compound	space group	theory	remark	result	expt.
HfZrS₃Se	P3m1	r²SCAN+rVV10	-	elastic constant C13 8.95 GPa; elastic constant C33 37.45 GPa; elastic constant C44 10.37 GPa; polycrystalline Poisson's ratio ν (Hill average) 0.221	-
GePb₃	P4̄m2	PBE	-	elastic constant C13 26.21 GPa; elastic constant C33 38.91 GPa; elastic constant C44 12.74 GPa	-
Ga₃PAs₂	I4̄m2	LDA	-	elastic constant C13 55.68 GPa; elastic constant C33 124.7 GPa; elastic constant C44 61.90 GPa; polycrystalline Poisson's ratio ν (Hill average) 0.241; theoretical Vickers hardness (H_v, empirical model) 7.427 GPa; polycrystalline longitudinal sound velocity 5.342 km s⁻¹	-
ordered In₀.₅Ga₀.₅S	P6₃mc	vdW-DF-cx	-	elastic constant C13 13.77 GPa; elastic constant C33 45.49 GPa; elastic constant C44 11.60 GPa	-
lithium niobium bismuth oxide (Li₂NbBiO₆)	R3̄	PBE	-	elastic constant C13 83.96 GPa; elastic constant C33 191.0 GPa; elastic constant C44 86.13 GPa; polycrystalline Poisson's ratio ν (Hill average) 0.241; polycrystalline longitudinal sound velocity 6.069 km s⁻¹; speed of sound (shear waves, polycrystal) 3.545 km s⁻¹	-
strontium aluminum zirconium oxide (SrAl₂ZrO₆)	P4/mmm	SCAN	-	elastic constant C13 120.1 GPa; elastic constant C33 403.5 GPa; elastic constant C44 163.1 GPa; polycrystalline Poisson's ratio ν (Hill average) 0.218; polycrystalline longitudinal sound velocity 8.791 km s⁻¹; speed of sound (shear waves, polycrystal) 5.280 km s⁻¹	-
LuSi₂NbO₈	I4̄m2	PBE	-	elastic constant C13 128.8 GPa; elastic constant C33 447.5 GPa; elastic constant C44 90.12 GPa; polycrystalline Poisson's ratio ν (Hill average) 0.293; polycrystalline longitudinal sound velocity 7.587 km s⁻¹; speed of sound (shear waves, polycrystal) 4.106 km s⁻¹	-
WMoS₂Se₂	P6̄m2	GFN1-xTB (tight binding)	doubtful: it relaxed to a cell whose proportions differ from the given one's by over 8%	elastic constant C13 11.81 GPa; elastic constant C33 78.08 GPa; elastic constant C44 9.33 GPa	-
indium aluminum oxide (InAlO₃)	R3c	PBE	-	elastic constant C13 81.37 GPa; elastic constant C33 239.6 GPa; elastic constant C44 84.02 GPa; polycrystalline Poisson's ratio ν (Hill average) 0.263; polycrystalline longitudinal sound velocity 7.006 km s⁻¹; speed of sound (shear waves, polycrystal) 3.974 km s⁻¹	-
hcp copper	P6₃/mmc	BLYP	-	elastic constant C13 78.59 GPa; elastic constant C33 214.2 GPa; elastic constant C44 34.91 GPa; polycrystalline Poisson's ratio ν (Hill average) 0.358; polycrystalline longitudinal sound velocity 4.542 km s⁻¹; speed of sound (shear waves, polycrystal) 2.138 km s⁻¹	Cu (Fm-3m): longitudinal speed of sound 4700 m/s (typical value), transverse speed of sound 2260 m/s (mean value); Cu (fcc, Fm-3m): Poisson's ratio 0.35 (293 K)
PbGeO₂	P4mm	rev-vdW-DF2	-	elastic constant C13 17.52 GPa; elastic constant C33 40.65 GPa; elastic constant C44 18.86 GPa; polycrystalline Poisson's ratio ν (Hill average) 0.299	-
tantalum vanadium carbide (TaVC₂)	P4/mmm	PBE	-	elastic constant C13 118.0 GPa; elastic constant C33 685.8 GPa; elastic constant C44 179.8 GPa; polycrystalline Poisson's ratio ν (Hill average) 0.218; polycrystalline longitudinal sound velocity 7.580 km s⁻¹; speed of sound (shear waves, polycrystal) 4.552 km s⁻¹	-
ordered In₀.₅Sc₀.₅N	R3m	PBEsol	-	elastic constant C13 90.25 GPa; elastic constant C33 228.1 GPa; elastic constant C44 35.13 GPa; polycrystalline Poisson's ratio ν (Hill average) 0.354; polycrystalline longitudinal sound velocity 6.209 km s⁻¹; speed of sound (shear waves, polycrystal) 2.953 km s⁻¹	-
B2NP	P3m1	LDA	-	elastic constant C13 57.72 GPa; elastic constant C33 684.1 GPa; elastic constant C44 177.4 GPa	-
CsPbIF2	P4/mmm	PBE	-	elastic constant C13 7.34 GPa; elastic constant C33 39.48 GPa; elastic constant C44 3.35 GPa; polycrystalline Poisson's ratio ν (Hill average) 0.322	-
K₂Be₂AsP	P6̄m2	PBEsol	-	elastic constant C13 9.20 GPa; elastic constant C33 71.47 GPa; elastic constant C44 20.85 GPa	-